an optimally tuned hybrid (PBE-based) run on BWO (Aea2, No. 41) finished: tuned short-range Hartree–Fock exchange fraction = 18.6 %, Wannier function spread (tuning orbital) = 1.87 Å²
r²SCAN run on silver orthosilicate (P4_2/n, No. 86) finished: calculated Eg = 0.98 eV
r²SCAN run on (10-13) HfTiB4 surface (P6/mmm, No. 191) finished: workfunction = 4.18 eV
r²SCAN run on (102) BiMg4Ga7Sn4N16 surface (I-4, No. 82) finished: surface energy = 1.86 J/m2
r²SCAN run on LaMg2Ni (Cmcm, No. 63) finished: bulk modulus = 53 GPa
r²SCAN+rVV10 run on ζ′-Ag2Ga finished: shear modulus = 33 GPa, Young's modulus = 89 GPa
vdW-DF-cx run on HfTe2 (P-3m1) finished: formation energy from the elements = -0.81 eV/atom
r²SCAN+rVV10 run on NaGaGeS4 (P2_1/c, No. 14) finished: average volume per atom = 25.3 Å3/atom
GGA-PBEsol run on Zr2GeN (P6_3/mmc, No. 194), isolated Cr impurity finished: solution energy of Cr = 1.05 eV, dissolution energy of chromium at saturation = 1.18 eV, change in supercell volume due to one Cr atom = -8.8 Å3
RPBE run on (110) TiRu4Al3 surface (Im-3m, No. 229) finished: E_ads(H) from RPBE = -0.70 eV
r²SCAN run on Cs2Pd2Au (R-3m, No. 166) finished: average volume per atom = 42.1 Å3/atom
r²SCAN+D4 run on Bi2AsS2 (C2/m, No. 12), V_{S}^{×} defect, under sulfur-rich conditions finished: energy of formation = 1.65 eV
r²SCAN+U run on Lu24Cu23InO72 (P-1, No. 2) finished: formation energy from the elements = -2.27 eV/atom
HSEsol run on MoBe16Sn7Ge8As32 (P-4, No. 81) finished: calculated density = 5.13 g/cm³, energy relative to competing phases = 47 meV atom⁻¹
the study of a defect in DD-RSH-CAM (with r²SCAN's lattice and size correction) run on yttrium aluminum garnet (Y3Al5O12), Y_{i} defect finished: donor level below the CBM (DD-RSH-CAM) = 1.20 eV, depth of the deepest CTL from the closest band edge (DD-RSH-CAM functional) = 1.66 eV
r²SCAN+U run on Sr2NiMoO6 (I4/m) finished: total magnetic moment per atom = 0.00 μ_B/atom
r²SCAN+rVV10 run on K2ZnGeTe4 (I-42m, No. 121), V_{Te}^{×} defect, under tellurium-rich conditions finished: energy of formation = 1.49 eV
RPBE run on (001) MgZr3Zn4 surface (I4/mmm, No. 139) finished: E_ads(H) from RPBE = -0.32 eV, RPBE adsorption energy of OH = -1.53 eV, RPBE adsorption energy of H relative to that of OH = 1.21 eV
r²SCAN+rVV10 run on AlGeSb (P-3m1, No. 164) finished: total magnetic moment per atom = 0.00 μ_B/atom
r²SCAN+rVV10 run on GeAsSe (Pnna, No. 52) finished: lowest antisite pair formation energy = 1.13 eV
r²SCAN run on ZrCd (P4/nmm, No. 129) finished: formation energy from the elements = -0.14 eV/atom
the study of adsorption in HSE06 (starting from r²SCAN's structures) run on Lu2Pd2Sn (P4/mbm), (201) surface finished: H adsorption energy (HSE06) = -0.55 eV, N adsorption energy (HSE06) = -0.12 eV, HSE06 adsorption energy of H relative to that of N = -0.432 eV
HSE06 run on bismuth oxysulphide (Pnnm, No. 58) finished: calculated minimum direct band gap = 2.10 eV, calculated energy gap including spin-orbit interaction = 1.28 eV, calculated density = 8.95 g/cm³, energy relative to competing phases = 0 meV atom⁻¹
GGA-PBEsol run on Mg2Ir5SiB2 (P4/mbm, No. 127) finished: calculated density = 14.05 g/cm³, energy relative to competing phases = -93 meV atom⁻¹, DOS at EF = 0.12 per eV per atom
r²SCAN run on LiCa26O27 (Fm-3m, No. 225) finished: total magnetic moment per atom = 0.00 μ_B/atom
PBEsol+U+V (U and V by linear response) run on Ni7Al16SnO32 (Cm, No. 8), element: Ni finished: maximum local magnetic moment (PBEsol+U+V) = 1.67 Bohr magnetons
r²SCAN run on double perovskite Sr2CoReO6, V_{O}^{×} defect, under oxygen-rich conditions finished: energy of formation = 4.62 eV
r²SCAN run on Cu13Ge2 (C2/m, No. 12), slab: large finished: fluorine adsorption energy calculated with the r²SCAN functional = -0.435 eV
r²SCAN run on BaY2PdO5 (P4/mbm, No. 127) finished: total magnetic moment per atom = 0.00 μ_B/atom
a fit to the RPA's screening (on r²SCAN's bands) run on Cs2GeTe3O12 (R-3m) finished: reciprocal screening length = 1.38 Å⁻¹
HSE06 run on Mg2ZnTe3 (Cc, No. 9) finished: calculated Eg = 2.84 eV
r²SCAN run on Ce4Pd3Sb8 (P-4m2), (114) surface finished: surface energy = 0.85 J/m2